DFT results

Calculations on the (11-20) surface of PtTe2 (P-3m1) (10.1 Å film) with DFT (LDA) yield a surface energy of 0.98 J/m².